crystal & symmetry & theory & mean density of states in a window of roughly ±0.2 eV centred on EF [states/eV per atom] & spin polarisation in the vicinity of the Fermi level [%] & maximum atom-resolved spin moment [μ_B] \\
\hline
Fe4CoRh & F-43m & LDA & 1.444 & 4.52 & 1.933 \\